DFT results

At the transition-state theory on RPBE//r2SCAN+rVV10 level, the reaction SiH4(g) → SiH3* + H* (dissociative adsorption; SiH3 goes to the C atom and H to the Si atom) at an atom of a step's edge and a top atom bonded to it (bare C and bare Si) on otherwise H-passivated 4H-SiC(0001) surface with bilayer-high steps (A = 2.62 nm² per surface cell) (remark: r2SCAN+rVV10 missed its lab check on barriers) shows a log10 of the gas-surface reaction rate in s⁻¹ per free site at a reactant gas pressure of 1 Torr and 1100 °C of 1.1, a log10 of the gas-surface reaction rate in s⁻¹ per free site at a reactant gas pressure of 1 Torr and 1350 °C of 1.4 and a log10 of the gas-surface reaction rate in s⁻¹ per free site at a reactant gas pressure of 1 Torr and 1600 °C of 1.6.
At the transition-state theory on r2SCAN+rVV10 level, the etch step (*O)2SiF2 + HF(g) → (*O)SiF3 + *OH (HF breaking the Si-O back bond, with a neighbouring group of the surface as the proton's relay; once the site has reacted with 1 HF) on a-SiO$_2$ surface, OH coverage 4.1 nm⁻² (initial first coordination shell of one Si: F at 1.57, 1.58 Å and O at 1.59, 1.61 Å, in-plane cell area 1.45 nm²) (remark: this method missed its lab check on barriers; a lower path may exist; one patch of a glass that a learned potential made; one site of one small amorphous model; the surface is metastable, as it has a lower form) shows a log10 of the rate of passing over the activation barrier in s⁻¹ per available site, gas reactant at 1 Torr, 250 °C of -9.9, a log10 of the rate of passing over the activation barrier in s⁻¹ per available site, gas reactant at 1 Torr, 600 °C of -4.8, a log10 k (k in s⁻¹) at 25 °C, starting from the adsorbed state of -20.0, a log10 k (k in s⁻¹) at 250 °C, starting from the adsorbed state of -6.0 and a log10 k (k in s⁻¹) at 600 °C, starting from the adsorbed state of 1.5.
According to transition-state theory on HSE06-D3(BJ)//r2SCAN+rVV10, the etch step (*Si)2(*SiF)Si• + HCl(g) → (*Si)2(*SiF)SiCl + H(g) (the dangling bond taking Cl from HCl) on Si(100)-(2×1):F with one F per dimer atom (simulation cell of 1.18 nm²) (remark: this method missed its lab check on barriers; semilocal DFT tends to lower or remove radicals' barriers) has a log₁₀[r(1 Torr, 25 °C)/s⁻¹] for reaction from the gas phase (r per free site) of -6.4, a log₁₀[r(1 Torr, 250 °C)/s⁻¹] for reaction from the gas phase (r per free site) of -1.9, a log₁₀[r(1 Torr, 600 °C)/s⁻¹] for reaction from the gas phase (r per free site) of 0.7, a log₁₀ of the surface reaction rate constant k (s⁻¹) from the adsorbed state at 25 °C of -1.3, a log₁₀ of the surface reaction rate constant k (s⁻¹) from the adsorbed state at 250 °C of 5.0 and a log₁₀ of the surface reaction rate constant k (s⁻¹) from the adsorbed state at 600 °C of 8.5.
According to transition-state theory on r2SCAN+rVV10, the reaction PH3(g) + H* → PH2* + H2(g) (exchange with a surface group; the two bonds swap partners) at a surface Ge atom next to Si on Si(001)-2x1:H (A = 2.36 nm² per surface cell) (remark: not checked against measurements) has a log10 of the gas-surface reaction rate in s⁻¹ per free site at a reactant gas pressure of 1 Torr and 400 °C of -11.4, a log10 of the gas-surface reaction rate in s⁻¹ per free site at a reactant gas pressure of 1 Torr and 600 °C of -8.0, a log10 of the gas-surface reaction rate in s⁻¹ per free site at a reactant gas pressure of 1 Torr and 800 °C of -5.8 and a log10 of the gas-surface reaction rate in s⁻¹ per free site at a reactant gas pressure of 1 Torr and 1000 °C of -4.3.
According to transition-state theory on RPBE//r2SCAN+rVV10, the reaction GeH4(g) + H* → GeH3* + H2(g) (exchange with a surface group; the molecule's H atom bonds to the surface group's H atom, and the rest of the molecule stays on the surface) at a surface Al atom on H-covered AlN(0001) (H on three top atoms in four, 1.00 nm² cell) (remark: not checked against measurements) has a log10 of the gas-surface reaction rate in s⁻¹ per free site at a reactant gas pressure of 1 Torr and 1100 °C of 0.7, a log10 of the gas-surface reaction rate in s⁻¹ per free site at a reactant gas pressure of 1 Torr and 1350 °C of 1.2 and a log10 of the gas-surface reaction rate in s⁻¹ per free site at a reactant gas pressure of 1 Torr and 1600 °C of 1.6.
At the transition-state theory on RPBE//r2SCAN+rVV10 level, the ligand transfer F* + CCl4 → Cl* + CFCl3, which hands Cl to a top Zr atom (originally bonded to 6 F) on ZrF$_4$ (β polymorph), (100) surface (surface area of 1.54 nm² per cell) (remark: r2SCAN+rVV10 missed its lab check on barriers) shows a log10 of the rate of passing over the activation barrier in s⁻¹ per available site, gas reactant at 1 Torr, 150 °C of -15.5, a log10 of the rate of passing over the activation barrier in s⁻¹ per available site, gas reactant at 1 Torr, 250 °C of -12.2 and a log10 of the rate of passing over the activation barrier in s⁻¹ per available site, gas reactant at 1 Torr, 350 °C of -10.0.
At the transition-state theory on r2SCAN+rVV10 level, the reaction AsH3(g) → AsH2* + H* (dissociative adsorption) at the two atoms of one dimer (bare Ge and bare Ge) on clean Ge(001)-2×1, strained by −3.0% in its plane (2.41 nm² cell) (remark: this method missed its lab check on barriers) shows a log10 of the gas-surface reaction rate in s⁻¹ per free site at a reactant gas pressure of 1 Torr and 300 °C of 2.7, a log10 of the gas-surface reaction rate in s⁻¹ per free site at a reactant gas pressure of 1 Torr and 400 °C of 2.7, a log10 of the gas-surface reaction rate in s⁻¹ per free site at a reactant gas pressure of 1 Torr and 500 °C of 2.6, a log10 k (s⁻¹) for barrier crossing from the adsorbed state, 300 °C of 6.4, a log10 k (s⁻¹) for barrier crossing from the adsorbed state, 400 °C of 7.3 and a log10 k (s⁻¹) for barrier crossing from the adsorbed state, 500 °C of 7.9.